DFT results

[DFT (PBEsol)] CrV2MoN4 [P-3m1], P-3m1 order with 9% unlike pairs: formation energy = -1.01 eV per atom
[HSE06 hybrid DFT] CdBr₃ [C2, no. 5] (remark: doubtful: it includes the strain energy of another functional's geometry): formation energy = -0.77 eV per atom
[DFT (PBEsol)] Cd₄IrAuIn₂ [P6̄m2, no. 187]: formation energy = -0.09 eV per atom
[PET-MAD-S 1.6 (machine-learned potential)] V₄Pt₅Pd [P4/mmm, no. 123]: formation energy = -0.54 eV per atom
[HSE06 hybrid DFT] AlB₆P₇ [R3, no. 146]: formation energy = -0.40 eV per atom
[DFT (PBEsol)] LiPAsN [I212121]: formation energy = -0.34 eV per atom
[PET-OMat-S (machine-learned potential)] Rh₃P₂ [P4̄m2, no. 115]: formation energy = -0.69 eV per atom
[PET-OMat-S (machine-learned potential)] V₂In₂C [P6₃/mmc, no. 194]: formation energy = -0.28 eV per atom
[vdW-DF2] Sc₂AsPO₆ [R3m, no. 160] (remark: doubtful: it includes the strain energy of another functional's geometry): formation energy = -2.55 eV per atom
[HSE06 hybrid DFT] MgVO3 [Cmcm] (remark: doubtful: it includes the strain energy of another functional's geometry): formation energy = -2.82 eV per atom
[HSE06 hybrid DFT] InPd4BiSb2 [Cc] (remark: doubtful: it includes the strain energy of another functional's geometry): formation energy = -0.58 eV per atom
[DFT (PBEsol)] Ag₂CdSiS₃Te [Cm, no. 8]: formation energy = -0.36 eV per atom
[SCAN] InAl₃N₃Sb [P3m1, no. 156] (remark: doubtful: it includes the strain energy of another functional's geometry): formation energy = -1.10 eV per atom
[MACE-MPA-0 (machine-learned potential)] Mo₄VCo₅ [P4/mmm, no. 123]: formation energy = 0.02 eV per atom
[r2SCAN meta-GGA] HgPbZnCdS₄ [Cm, no. 8]: formation energy = -0.56 eV per atom
[PET-OMAD-S (machine-learned potential)] Sc₂Y₂GaN₅ [R3̄m, no. 166]: formation energy = -1.55 eV per atom
[DFT (PBEsol)] BaPbAu₂As₂ [P3̄m1, no. 164]: formation energy = -0.50 eV per atom
[r2SCAN meta-GGA] BaLaTe2F [P4/nmm]: formation energy = -2.58 eV per atom
[LAK] Ba₃In₄O₉ [R32, no. 155] (remark: doubtful: it includes the strain energy of another functional's geometry): formation energy = -2.34 eV per atom
[DFT (PBEsol)] La₂Pt₂Ag [Cmmm, no. 65]: formation energy = -0.83 eV per atom
[PET-OMat-S (machine-learned potential)] Li2HgSiS2Se2 [Ama2]: formation energy = -0.78 eV per atom
[MS1] MgZnSe2 [I-42d]: formation energy = -1.01 eV per atom
[HSE06 hybrid DFT] FeTi₂Si₂ [Immm, no. 71]: formation energy = -0.44 eV per atom
[DFT-LDA] YMnNi₄ [F4̄3m, no. 216] (remark: doubtful: it includes the strain energy of another functional's geometry): formation energy = -0.16 eV per atom